DFT results

Ga<sub>4</sub>Zr<sub>5</sub> in P6<sub>3</sub>/mcm / r²SCAN-L / D(E) averaged from about 0.4 eV below to about 0.4 eV above E<sub>F</sub> 0.903 states/eV per atom
CaAu2Zn2Ga2 in R-3m, Al substituting for Zn, 1 in 8 / DFT (LDA) / D(E) averaged from about 0.4 eV below to about 0.4 eV above E<sub>F</sub> 0.370 states/eV per atom
Ni<sub>6</sub>Sc<sub>2</sub>Si in C2/m / DFT-HSE06 / computed VBM–CBM gap 0.00 eV
HfN<sub>2</sub>OZr in I4mm, (100) facet, 4.0-Å-thick slab / DFT-PBEsol / surface formation energy 1.08 J/m2
AlFe<sub>5</sub>V<sub>2</sub> in C222 / DFT-r2SCAN (remark: doubtful) / magnetic moment 1.01 μ_B/atom
CuTe<sub>4</sub>Ti<sub>2</sub> in I4<sub>1</sub>/amd, substitutional Hf on the Ti site, site fraction 1/8 / PBEsol+DMFT / largest long-lived d-shell local moment in the paramagnetic state 0.406 Bohr magnetons / largest equal-time local magnetic moment of any d shell 1.595 Bohr magnetons
Mo<sub>3</sub>Si<sub>3</sub>Ti<sub>2</sub> in Ibam / DFT-PBEsol (remark: without LO-TO splitting) / top zone-centre optical mode 475 cm⁻¹
La5Ru2Zn in Fmmm, Ba substituting for La (3-fold site), 1 in 20 / MS-PBEl / D(E) averaged from about 0.4 eV below to about 0.4 eV above E<sub>F</sub> 0.892 states/eV per atom